formula  symmetry  case  functional  result
Sc2Pd2Pb  P4/mbm  In substituting for Pb, 1 in 6  r2SCAN+SOC  density of states within about 0.4 eV of the Fermi energy 0.529 states/eV per atom
Ni-Ag-Al compound Ni3AgAl4  P4/mmm  point defect Co_Ni (site 1 of 2), 1 in every 12 substituted  r2SCAN  density of states within about 0.4 eV of the Fermi energy 0.384 states/eV per atom
Fe-Co-Ni compound Fe3Co2Ni5  P2/m  -  r2SCAN  density of states within about 0.4 eV of the Fermi energy 0.635 states/eV per atom; spin polarisation near the Fermi level -57.75 %; max. atomic spin moment ms 2.888 μB
Sr-Ni-Cu compound SrNi4Cu8  I4/mmm  point defect Co_Cu (9-fold site), with 12.5% cobalt  MS-B86bl  density of states within about 0.4 eV of the Fermi energy 0.640 states/eV per atom; spin polarisation near the Fermi level -30.49 %; net spin magnetization integrated over the cell 2.866 μB; max. atomic spin moment ms 1.935 μB